| Formula | Symmetry | System | Method | Remark | Result |
|---|---|---|---|---|---|
| monoclinic Sn2Ag3Cu3Sb2 | Pm, no. 6 | - | optB88-vdW | doubtful: it includes the strain energy of another functional's geometry | formation enthalpy 0.10 eV atom⁻¹ |
| hexagonal Pb3CoLa5 | P6_3/mcm, no. 193 | - | PBE | - | formation enthalpy -0.50 eV atom⁻¹ |
| trigonal ordered Mg0.25Cd0.75S0.25Se0.75 | P3m1, no. 156 | -3% biaxial strain in the (0001) plane | SevenNet-0 (machine-learned potential) | - | elastic strain energy 12.64 meV atom⁻¹; average in-plane stress (σ_xx + σ_yy)/2 (tensile > 0) -2.355 GPa |
| trigonal Al2BN2Sb | P3m1, no. 156 | - | MACE-MPA-0 (machine-learned potential) | - | mean atomic volume 13.2 Å^3/atom |